Computed values

r²SCAN ΔSCF predicts that an O atom (neighbours Zn at 2.08 Å (which has 4 O), In at 2.15 Å (6 O), In at 2.18 Å (6 O), In at 2.23 Å (6 O); 2.7 Å from the defect) at an O vacancy (charge +2; the missing O was bonded to 1 Ga and 3 Zn; nearest metals Zn at 2.4 Å, Zn at 2.5 Å, Zn at 2.6 Å, Ga at 2.7 Å and In at 3.1 Å) in amorphous phase of In-Ga-Zn-O with 3:2:1 cation stoichiometry (remark: not checked against measurements; a learned potential made the glass; without the cell's charged background, about 0.2 eV higher per unit of positive charge) has a core-level O 1s binding-energy shift (relative to its element's mean in the defect-free film) of -0.11 eV.
r²SCAN+rVV10 predicts that NbOI2-type NbOClBr monolayer, Cl above / Br below (uniform P reversal, clamped lattice, saddle-point structure) (remark: not checked against measurements) has a shortest Nb-O distance (Nb with 6 neighbors) of 1.82 Å, a longest Nb-O distance (Nb with 6 neighbors) of 2.05 Å, a shortest Nb-Cl distance (Nb with 6 neighbors) of 2.45 Å, a longest Nb-Cl distance (Nb with 6 neighbors) of 2.55 Å, a shortest Nb-Br distance (Nb with 6 neighbors) of 2.58 Å and a longest Nb-Br distance (Nb with 6 neighbors) of 2.66 Å.
DFT-PBEsol gives V_{Ni}-mediated Si_{Ni} diffusion in fcc nickel (path: the lowest for long-range travel) a migration barrier of 1.07 eV.
HSEsol gives a defect pair of boron at the beryllium position and lithium at the beryllium position in bromellite (beryllia) (lowest-energy configuration for each charge state) (remark: the pair may not be bound; not checked against measurements) a relaxation volume (charge -2, Fermi level at the valence band top) of 10.7 Å³, a relaxation volume (charge -2, Fermi level at the conduction band bottom) of -5.1 Å³, a slope of the formation energy with tensile biaxial strain in the (001) plane (charge -2, Fermi level at the valence band top) of -405 meV/%, a slope of the formation energy with tensile strain under uniaxial stress along [100] (charge -2, Fermi level at the valence band top, minimum over orientations) of -186 meV/% and a slope of the formation energy with tensile strain under uniaxial stress along [100] (charge -2, Fermi level at the valence band top, maximum over orientations) of -89 meV/%.